Simulation summary

When a neutral Ga vacancy (site 1 of 3) in InGa6AlN8 [P-42m] (32-atom cell, from the pure elements) is calculated with PBE, the formation energy E$_f$ is 6.8 eV.
When the Li$_\text{i}$[0] defect in rutile GeO$_2$ (24-atom supercell, O-rich conditions) is calculated with RPBE (remark: doubtful: it includes the strain energy of another functional's geometry), the formation energy E$_f$ is 0.7 eV.